Computed values

formula & case & method & remark & result \\
\hline
freestanding (111)-oriented cubic Fm-3m HfO$_2$ thin film with a thickness of 5 cation layers & no adsorbates, symmetry imposed & r2SCAN+rVV10 & the same calculation in HSE06 missed its lab check; keeps its phase only while its symmetry is held; the k-mesh can miss a band edge & ionisation energy (from the bulk band edge, mean of both faces) 7.20 eV \\
amorphous In-Ga-Zn-O (In:Ga:Zn = 5:1:6) & O atom (bonded to 3 In and 1 Zn at 1.99 to 2.26 Å), non-defective cell, melt-quench realization 2 & LAK on r2SCAN geometries & such values missed their lab check; a learned potential made the glass & quadrupole coupling C_Q of ¹⁷O 3.08 MHz \\
Sr-doped m-HfO$_2$ (P21/c), 3.12 cat% Sr, with 1.56% compensating O vacancies & -2% biaxial strain relative to the polar phase's (111) plane, lowest-energy orientation for this phase, one Hf$_{31}$SrO$_{63}$ SQS cell & DFT-r2SCAN & not checked against measurements; the monoclinic phase is strongly distorted & shortest edge of the pseudocubic cell 5.047 Å; middle edge of the pseudocubic cell 5.153 Å; longest edge of the pseudocubic cell 5.369 Å \\
bare, unpassivated (100) TiN & C atom (bonded to 3 H and Si; one of 3 alike) of intact adsorbed SiMe3(OEt), coverage = 0.86/nm2 & r2SCAN ΔSCF on r2SCAN+rVV10 geometries & not checked against measurements & initial-state part of the C 1s shift (relative to C bonded to 3 H and Si in gaseous SiMe3(OEt), after adding the adsorbate-free surface's work function) 0.77 eV \\
O vacancy in amorphous In–Ga–O with a cation ratio In:Ga of 2:1 & realization no. 5 of the 180-atom cell & HSE06 (relaxed in HSE06) + transition-state theory with r2SCAN prefactors & a learned potential made the glass; not checked against measurements; corrected for the glass's own relaxation & activation energy of the defect's diffusivity (charge +2, 100 to 400 °C) 1.05 eV; log10 of the diffusivity's Arrhenius prefactor in cm²/s (charge +2, 100 to 400 °C) -2.2 \\
BPSG with an atomic ratio B:P:Si = 3:2:14 (modeled as Si$_{28}$B$_6$P$_4$O$_{75}$) & reaction P=O + HF → P(F)-OH of one molecule with one P=O bond, reaction at the bond whose TS lies lowest of those examined & PBE0-D3(BJ) on r2SCAN+rVV10 geometries & barely checked against measurements; the glass is a bond-switching model; probably about 0.2 eV too low, to judge by coupled cluster on molecules & activation barrier (from the molecule's lowest state beside the bond) 0.58 eV \\
the reaction SiHF* → SiF* + H* on Si-terminated NbSi2(10-12) & - & rev-vdW-DF2 & not checked against measurements; the surface itself rearranges & reaction energy (each species adsorbed separately) -0.37 eV \\
first transition state in the aqueous cleavage of the Ga-O bond of Ga(OH)2(H2O)-OSn(OH)3 (a cluster model of an oxide of In, Ga, Zn or Sn, such as IGZO or ITO) by F⁻ & 3 further explicit waters, etchant at 1 mol/L, a path on which the metal first binds the new group; at this point: Ga-F forms and H transfer & B3LYP-D4/C-PCM & - & Ga-O distance (bond to the leaving group) 1.947 Å; magnitude of the imaginary frequency 103 cm-1; Ga-F distance (forming bond) 2.509 Å; angle between the forming bond and the bond to the leaving group 79 degrees \\
bare, unpassivated (110) GaAs & C atom (bonded to 3 H and C) of intact adsorbed acetic acid, coverage = 0.74/nm2 & HSE06 ΔSCF on r2SCAN+rVV10 geometries & its lab check passed, but had no case like this & core-level C 1s binding energy (from the vacuum level of the adsorbate-free surface, calibrated to one measured line) 290.91 eV \\
CH$_2$OH_ad → CHOH_ad + H_ad on PtSi (011) (Si-terminated, axes b < a < c) & - & rev-vdW-DF2 & the barrier may be too low, as DFT didn't follow the whole path & C-H distance in the transition state (breaking bond) 1.99 Å; magnitude of the transition state's imaginary frequency (rigid slab) 478 cm-1; net Bader charge on the adsorbate in the transition state -0.48 e; zero-point correction to the forward barrier -0.16 eV \\
wurtzite-type CoO(0001) surface with a bridging OH coverage of 5.7 nm⁻² (model of the native oxide of Co) & reaction O-H* + Ru(EtCp)2 → O-Ru(EtCp)* + EtCpH (Ru(EtCp)2 = bis(ethylcyclopentadienyl)ruthenium) at a full inhibitor layer of aniline (bound by aniline + OH* → C6H6N* + H2O; 3.6 per nm²), less one molecule per cell,, 1.40 nm² periodic slab model & rev-vdW-DF2//r2SCAN+rVV10 & not checked against measurements; the reference layer relaxed to a lower form; this method nearly closes the oxide's gap & transition-state energy (relative to the separated reactants) 2.33 eV; activation barrier (from the adsorbed state) 3.33 eV; shift of the transition-state energy by the inhibitor (inhibited less uninhibited surface, each at its best site) 1.29 eV; reaction energy (from the separated reactants to the adsorbed products) 0.86 eV; reaction energy (from the separated reactants to the separated products) 1.44 eV \\
a-In$_2$O$_3$ & In atom (bonded to 5 O; 3.75 Å from the defect) at interstitial H (charge -1; as a hydroxyl; nearest metals In at 2.7 Å, In at 2.9 Å, In at 2.9 Å, In at 3.0 Å and In at 3.2 Å) & DFT-r2SCAN & such values missed their lab check, which had only other elements; a learned potential made the glass; the structure isn't a minimum in HSE06; it may ionize in a larger cell; metals trap two of the electrons, and in HSE06 such forms are almost never as stable as charge +1; includes a lasting rearrangement of the glass & quadrupole coupling C_Q of ¹¹⁵In -164 MHz; field-gradient asymmetry η 0.36 \\